First-principles data

compound	space group	system	theory	remark	result
clean Si(001)-2×1 whose outermost atomic layer is Ge	-	reaction Si2H6(g) → Si2H5* + H* (dissociative adsorption) at the two atoms of one dimer (bare Ge and bare Ge), 2.36 nm² surface cell	transition-state theory on HSE06-D3(BJ)//r2SCAN+rVV10	r2SCAN+rVV10 missed its lab check on barriers	lg(k/s⁻¹), adsorbed state → TS, at 800 °C 9.4; lg(k/s⁻¹), adsorbed state → TS, at 1000 °C 9.8
amorphous 5:1:6 indium-gallium-zinc oxide	-	O atom (bonded to 3 In and 1 Zn at 1.99 to 2.28 Å), no defects, quench #1	LAK on r2SCAN geometries	such values missed their lab check; a learned potential made the glass	¹⁷O NMR quadrupolar coupling parameter C_Q 2.45 MHz
amorphous SiO2 with 4.1 OH per nm²	-	reaction O-[C3H9Si]* + RuCpEt(CO)2 → O-Ru(C5H5)(CO)2* + [C3H9Si]Et (RuCpEt(CO)2 = dicarbonyl(cyclopentadienyl)(ethyl)ruthenium) at a full inhibitor layer of (dimethylamino)trimethylsilane (bound by SiMe3(NMe2) + H* → SiC3H9* + C2H7N; 2.8 per nm²), 1.45 nm² cell, gas at 10 Pa	transition-state theory on rev-vdW-DF2//r2SCAN+rVV10	not checked against measurements; from a constrained structure, not a true saddle; one patch of a glass that a learned potential made; the slab has a lower form; with estimated vibrations	log10 of the rate constant from the adsorbed state in s⁻¹ at 250 °C -25.1
isolated neutral Sc–I atom pair	-	lowest-energy spin-unrestricted solution found	scalar-relativistic ωB97M-V	unlike r2SCAN's	net number of unpaired electrons at 1.5 Å 0.00; net number of unpaired electrons at 1.6 Å 0.00; net number of unpaired electrons at 2.2 Å 0.00; net number of unpaired electrons at 2.4 Å 0.00
baddeleyite-type HfO2	-	vacancy–silicon complex (V_O–Si_Hf), charge 0, on the O site with 3 Hf at 2.04 to 2.14 Å, atom: O with 1 Si at 1.70 Å and 2 Hf at 2.11 to 2.20 Å, 1.7 Å from the defect	HSE06 ΔSCF on r2SCAN geometries	such values missed their lab check	O 1s BE shift referenced to the same crystallographic site in the pristine host 0.49 eV; O 1s BE shift referenced to the mean over O sites in the pristine host 0.23 eV
gas-phase reaction Sr(dmap)2 + H2O → Sr(OH)(dmap) + Hdmap	-	dmap: 1-dimethylamino-2-propoxo	ωB97M-V//PBE0-D3(BJ)	not checked against measurements; the saddle lies below the separated products; the reactants first form a complex; the barrier from the reactants' complex may be much higher	one-step barrier height in enthalpy at 298 K with respect to the free reactants -93.1 kJ mol⁻¹; single-step Gibbs energy of the transition state relative to separated reactants at 298 K and 1 bar -52 kJ mol⁻¹; single-step Gibbs energy of the transition state relative to separated reactants at 500 K and 1 bar -23 kJ mol⁻¹; single-step Gibbs energy of the transition state relative to separated reactants at 700 K and 1 bar 6 kJ mol⁻¹
dissociation of adsorbed SiHN(CH3)2 into adsorbed SiN(CH3)2 and an adsorbed H atom on Ni-terminated δ-Ni2Si(100) (axes b < a < c)	-	-	rev-vdW-DF2	this method missed its lab check	activation barrier relative to the adsorbed reactant 0.27 eV
AlN:In (33.3 cat%), layered hexagonal structure with the layers fixed flat	-	-3% biaxial strain relative to the wurtzite phase's (0001) plane, one Al32In16N48 SQS cell	GGA-PBEsol	the same calculation in HSE06 missed its lab check	calculated bandgap energy (counting any defect levels) 1.13 eV
zinc blende GaN doped with Si on 6.25% of cation sites, charge-compensated by cation vacancies on 2.08% of cation sites	-	zero pressure, one Ga44Si3N48 SQS	r²SCAN	not checked against measurements	a-axis length 4.477 Å
transition state of the gas-phase abstraction Ir(MeCp)(chd) + NH2 → Ir(cyclo[CH2CHCHCHCHCH])(MeCp) + NH3	-	doublet path; chd: 1,3-cyclohexadiene	ωB97X-D3(BJ)	-	breaking C–H bond length 1.26 Å; Mayer bond order of the breaking C–H bond 0.61; length of the developing nitrogen–hydrogen bond 1.35 Å; forming-bond N-H Mayer BO 0.45
an extra Hf atom in amorphous Ti42C17N41	-	relaxed from the largest voids, mean over sites	PBEsol on r2SCAN geometries	the same calculation in r2SCAN missed its lab check; a learned potential made the glass; single hops understate the barrier to diffusion	energy barrier of the most facile single hop 1.53 eV; formation energy of the saddle-point configuration of the lowest-barrier hop, with μ_Hf = E(bulk Hf) -0.88 eV
reaction CHClBr(g) → CHBr(g) + Cl(g)	-	-	r2SCAN-D4//ωB97X-D3(BJ)	not checked against measurements; a ground state's spin is unsure	ΔE_diss(0 K) 3.80 eV
interstitial C at the coincidence interface of Al-terminated θ-CuAl2(001) with Ti(0001)	-	one solute atom per 1.08 nm², matched at 3:15 surface cells, rotated by 15°, Ti strained by 0.1% and -3.6%	RPBE	the same calculation in r2SCAN missed its lab check; an idealized interface, with no sites tried inside the Ti; the partner has distorted; the interface was relaxed in a higher electronic state; the conductor would break within itself first	Rice-Wang strengthening energy per solute atom (positive = strengthening, negative = embrittling), solute remaining on the CuAl2 surface 2.22 eV
RuAl	Pm-3m	He trapped at a vacancy of Al, He next to 7 Al and 7 Ru, one Ru atom moved from its own site to a site of Al	r2SCAN+rVV10 on rescaled r2SCAN geometries	not checked against measurements; the lone vacancy reconstructs, with one Ru atom moved from its own site to a site of Al	ZPE-uncorrected E_bind(He_i–vacancy) with attraction taken as positive 3.03 eV; energy released when the vacancy captures an interstitial He atom (positive if exothermic, with r²SCAN zero-point correction) 3.05 eV
F(ads) on bare Co(0001), atomic adsorption	-	coverage of 1.19 nm⁻²	vdW-DF2	-	shortest interfacial F-Co bond, adsorbate F to substrate Co 2.11 Å
[SnCl3(OH)2(H2O)]− in water	-	octahedral, S = 0	B3LYP-D4/C-PCM with 12 explicit outer waters	-	average bond distance r(Sn–Cl) 2.484 Å; mean Sn–OH bond distance 2.043 Å; mean Sn–O(water) bond distance 2.215 Å; number of hydrogen bonds accepted from the solute by outer-shell water molecules 4; number of H-bonds accepted from outer-shell waters 6
a-InGaZnO4 (cooling rate 270 K/ps)	-	O atom (bonded to 1 In, 1 Ga and 1 Zn at 1.85 to 2.03 Å), no defects, quench #1	r2SCAN with semicore states	such values missed their lab check; a learned potential made the glass	¹⁷O NMR quadrupolar coupling parameter C_Q 4.25 MHz
the aqueous cleavage of the Si-O bond of Si(OSiH3)(OH)2-OSiH3 (a cluster model of SiO2) by water (helped by F⁻)	-	3 further explicit waters, etchant at 1 mol/L, associative path	ωB97M-V/SMD//B3LYP-D4	this method missed its lab check	electronic part (gas phase) of the Gibbs activation barrier at 25 °C -64.9 kJ mol⁻¹; implicit solvation contribution to the free energy barrier at 25 °C 51.0 kJ mol⁻¹; ΔZPE‡ at 25 °C 15.6 kJ mol⁻¹; ΔH‡_thermal (25 °C, excl. ZPE) -7.3 kJ mol⁻¹; −TΔS‡ at 25 °C 74.2 kJ mol⁻¹
alpha-GaN	-	calculated under the RTA at a temperature of 300 K	PBEsol (partly with r2SCAN force constants) + Boltzmann transport (3- and 4-phonon and isotope scattering)	-	phonon MFP at 10% thermal conductivity accumulation 70 nm; phonon MFP at 50% thermal conductivity accumulation 350 nm; phonon MFP at 90% thermal conductivity accumulation 4900 nm
bare (10-10) face of AlN	-	surface N atom (bonded to H and 3 Al; level with the adsorbate-free surface's top heavy atom) beside reacted H2S (split into SH (on Al) and H (on N)), surface coverage 1.08 nm⁻²	HSE06 ΔSCF on r2SCAN+rVV10 geometries	its lab check passed, but had no case like this; other products may be lower	N 1s core-level binding energy (CLBE, from the surface's pre-adsorption vacuum level, aligned to one measured peak) 402.31 eV; EB(N 1s) − EB(substrate N 1s) 1.18 eV
the gas-phase oxidative addition Rh(C2H4)Cp + CH3CH2I → Rh(C2H4)(C2H5)CpI	-	-	ωB97M-V//ωB97X-D3(BJ)	-	Eckart tunnelling factor κ at 100 °C for the highest TS 1.1; Eckart tunnelling factor κ at 200 °C for the highest TS 1.1; Eckart tunnelling factor κ at 300 °C for the highest TS 1; Eckart tunnelling factor κ at 400 °C for the highest TS 1
non-crystalline HfOF2	-	reaction Hf* + 4 F* + 2 HBr(g) → Hf vacancy + HfF2Br2(g) + 2 HF(g) at a top Hf atom (originally bonded to 6 F), 1.39 nm² surface cell	RPBE//r2SCAN+rVV10	r2SCAN+rVV10 missed its lab check on which materials etch; one site of one small amorphous model	overall reaction energy per atom removed 1.21 eV
bare Ru(0001)	-	reaction Cl* + SiH3* → SiH3Cl (ligand's removal by a reducing agent's fragment; following SiH3Cl → SiH3* + Cl*; the grafted Si is bonded to three Ru of the surface), 1.01 nm² cell	r2SCAN+rVV10	other bonds change too	ZPE correction to Ea (initial state of the path as reference) -0.01 eV; zero-point energy correction to the reaction energy to the separated products 0.04 eV
Si-I	-	carbon–nitrogen complex (C_i–N_Si), charge -1, C1 symmetry, local vibrational mode: the 3rd highest of 5	PBEsol at r2SCAN's lattice	-	harmonic wavenumber for a supercell of 64 lattice sites with single-k-point sampling 664 1/cm
BaSiZn	P63/mmc, No. 194	r2SCAN-relaxed structure	GGA-PBEsol	-	ρ₀λ product along a (constant mean free path approximation) 34.0 ×10⁻¹⁶ Ω m²; ρλ along the c axis at constant λ 89.1 ×10⁻¹⁶ Ω m²; resistivity-mean free path product ρλ in the constant-λ approximation (from the orientationally averaged conductivity) 42.9 ×10⁻¹⁶ Ω m²
reaction Cu(Me-amd)* → Cu* + Me-amd* on Al-terminated θ-CuAl2(001)	-	Me-amd: N,N'-dimethylacetamidinate	harmonic transition-state theory on rev-vdW-DF2	this method missed its lab check on barriers; no saddle, as the path falls straight to the products	200 °C forward rate constant, log10(k/s⁻¹) 7.9; 300 °C forward rate constant, log10(k/s⁻¹) 8.5; 400 °C forward rate constant, log10(k/s⁻¹) 9.0; log10 of the reactive sticking probability at 300 °C 0.0
gas-phase dissociative ionization e⁻ + ZrEtCl3 → ZrCl3 + C2H5⁺ + 2 e⁻	-	-	ωB97M-V//ωB97X-D3(BJ)	not checked against measurements	thermochemical onset at 0 K 10.79 eV
pristine monoclinic ZrO2(-111)	-	surface Zr atom (bonded to 6 O, and to N of the adsorbate; 1.0 Å below the adsorbate-free surface's top heavy atom; one of 3 alike) beside the adsorbed product of the step Hf(NEtMe)4 → Hf(NEtMe)3* + NEtMe*, surface coverage 0.75 nm⁻²	PBEsol ΔSCF on r2SCAN+rVV10 geometries	its lab check passed, but had no case like this; the product may have lower forms; less sure for a transition metal in a compound	EB(Zr 3d5/2) − EB(substrate Zr 3d5/2) -0.10 eV
gas-phase reaction SbMe2Cl → SbMe2 + Cl	-	-	ωB97M-V//PBE0-D3(BJ)	-	BDE_298 348.1 kJ mol⁻¹; Gibbs free energy of reaction at 298 K and 1 bar 310 kJ mol⁻¹; Gibbs free energy of reaction at 500 K and 1 bar 284 kJ mol⁻¹; Gibbs free energy of reaction at 700 K and 1 bar 258 kJ mol⁻¹
gaseous Al(vinyl)Cl⁻	-	singlet, anion of: chloro(vinyl)aluminium	ωB97X-D3(BJ)	-	charge on the Al atom from Hirshfeld population analysis (HPA) -0.14 e; Hirshfeld group charge q(CH=CH₂) -0.43 e; charge on the Cl atom from Hirshfeld population analysis (HPA) -0.43 e
elementary step SiClI* → SiI* + Cl* at the Ni/Si-terminated (111) surface of NiSi	-	-	r2SCAN+rVV10//rev-vdW-DF2	not checked against measurements; the surface itself rearranges; a bond is so stretched that an adsorbate may be little more than its pieces	reaction energy with each species adsorbed separately -0.81 eV
Pb-doped m-Hf0.5Zr0.5O2 (P21/c), 3.12 cat% Pb, with 1.56% compensating O vacancies	-	zero pressure, one Zr16Hf15PbO63 SQS	DFT-LDA	not checked against measurements	energy above the polar orthorhombic phase (Pca2_1) -29.2 meV per formula unit